{"formula": "ZnCdMg₂O₄", "sg": "I4̄2m, no. 121", "xc": "HSE", "enthalpy of formation [eV/atom]": -1.97}
{"formula": "Ga₅RuMn₄", "sg": "P4/m, no. 83", "xc": "r²SCAN", "enthalpy of formation [eV/atom]": -0.24}
{"formula": "V6CrSi", "sg": "Pm-3", "xc": "r²SCAN", "enthalpy of formation [eV/atom]": -0.24}
{"formula": "Os₂La₃O₁₀", "sg": "C2/m, no. 12", "xc": "r²SCAN", "enthalpy of formation [eV/atom]": -2.54}
{"formula": "In₄YLi₃", "sg": "R32, no. 155", "xc": "r²SCAN+rVV10", "enthalpy of formation [eV/atom]": -0.41}
{"formula": "Zr₂BaO₅", "sg": "Cmcm, no. 63", "xc": "r²SCAN", "enthalpy of formation [eV/atom]": -3.57}
{"formula": "ULu₂O₆", "sg": "Immm, no. 71", "xc": "r²SCAN", "enthalpy of formation [eV/atom]": -3.69}
{"formula": "Pt₇HoSi₂", "sg": "I4/mmm, no. 139", "xc": "r²SCAN", "enthalpy of formation [eV/atom]": -0.95}
{"formula": "Sn₂CdBeP₄", "sg": "I4̄, no. 82", "xc": "r²SCAN", "enthalpy of formation [eV/atom]": -0.21}
{"formula": "Y₃GeN₂", "sg": "C2/m, no. 12", "xc": "r²SCAN+D4", "enthalpy of formation [eV/atom]": -1.56}
{"formula": "columbite-type V₂ZnO₆", "xc": "r²SCAN", "enthalpy of formation [eV/atom]": -2.32}
{"formula": "NiLi₂SiO₄", "sg": "Pmn2₁, no. 31", "xc": "r²SCAN+U", "enthalpy of formation [eV/atom]": -2.38}
{"formula": "AlCaGe₂", "sg": "P3̄m1, no. 164", "xc": "r²SCAN", "enthalpy of formation [eV/atom]": -0.50}
{"formula": "Mg₆Li", "sg": "R3̄, no. 148", "xc": "r²SCAN", "enthalpy of formation [eV/atom]": -0.01}
{"formula": "Al₄SiO₈", "sg": "C2/m, no. 12", "xc": "r²SCAN+rVV10", "enthalpy of formation [eV/atom]": -3.24}
{"formula": "SiS", "sg": "Pnma, no. 62", "xc": "optB86b-vdW", "enthalpy of formation [eV/atom]": -0.30}
{"formula": "ZnBa₂O₃", "sg": "Immm, no. 71", "case": "no spin", "xc": "r²SCAN+rVV10", "enthalpy of formation [eV/atom]": -2.40}
{"formula": "V₂CaO₆", "sg": "C2/m, no. 12", "lab value": "formation enthalpy -2335.5 kJ/mol (298 K)", "xc": "r²SCAN+rVV10", "enthalpy of formation [eV/atom]": -2.84}
{"formula": "La2Si3O9", "sg": "P-1", "xc": "r²SCAN+rVV10", "enthalpy of formation [eV/atom]": -3.28}
{"formula": "SnTa₃", "sg": "Pm3̄n, no. 223", "xc": "r²SCAN", "enthalpy of formation [eV/atom]": -0.08}
{"formula": "In4Sb3P", "sg": "Pmm2", "xc": "HSE", "enthalpy of formation [eV/atom]": -0.23}
{"formula": "Bi₄AgBa₂Li₃", "sg": "P4̄m2, no. 115", "xc": "r²SCAN+rVV10", "enthalpy of formation [eV/atom]": -0.75}
{"formula": "CrGaO₃", "sg": "C2/c, no. 15", "xc": "r²SCAN+U", "enthalpy of formation [eV/atom]": -2.27}
{"formula": "dolomite-type MgSnB₂O₆", "xc": "r²SCAN", "enthalpy of formation [eV/atom]": -2.52}
{"formula": "Hf4Zr3N8", "sg": "C2/m", "xc": "r²SCAN", "enthalpy of formation [eV/atom]": -1.89}
{"formula": "Ag2HgGeS4", "sg": "Pc", "xc": "HSE", "enthalpy of formation [eV/atom]": -0.32}
{"formula": "VW2MnB4", "sg": "Pmm2", "xc": "r²SCAN", "enthalpy of formation [eV/atom]": -0.55}
{"formula": "OsAsP", "sg": "P2/m", "xc": "r²SCAN+rVV10", "enthalpy of formation [eV/atom]": -0.41}
{"formula": "NiCu₂O₂", "sg": "C2/c, no. 15", "xc": "r²SCAN", "enthalpy of formation [eV/atom]": -0.62}
{"formula": "Sn7GeO16", "sg": "Immm", "xc": "r²SCAN", "enthalpy of formation [eV/atom]": -1.84}
{"formula": "Zr₃HfN₂", "sg": "P3̄m1, no. 164", "xc": "r²SCAN", "enthalpy of formation [eV/atom]": -1.35}
{"formula": "GaY₂Se", "sg": "Cmcm, no. 63", "xc": "r²SCAN", "enthalpy of formation [eV/atom]": -1.44}